Calculated properties

Cu in No. 225, cleavage along a (111) plane doped with Mn at Cu sites, 1 Mn per 2 primitive in-plane unit cells (planar density 9.04 × 10¹⁴ cm⁻²), electrically neutral cell, fracture plane between layers initially 2.06 Å apart by r2SCAN => cleavage stress σ at an opening of 2.2 Å (unrelaxed) 3.83 GPa
CoSi2 in Fm-3m, cleavage through a sheet of F on Si sites in the (111) plane, fluorite-type structure, 2.05 F per nm² or 1 per 4 primitive cells of the plane, neutral cell, cut between atomic planes 1.53 Å apart, with Si outermost on both sides by r2SCAN => cleavage stress σ at an opening of 0.25 Å (unrelaxed) 22.3 GPa, cleavage stress σ at an opening of 0.45 Å (unrelaxed) 25.6 GPa, cleavage stress σ at an opening of 0.65 Å (unrelaxed) 22.8 GPa, cleavage stress σ at an opening of 0.9 Å (unrelaxed) 17.0 GPa, cleavage stress σ at an opening of 1.4 Å (unrelaxed) 7.50 GPa, cleavage stress σ at an opening of 2.2 Å (unrelaxed) 2.35 GPa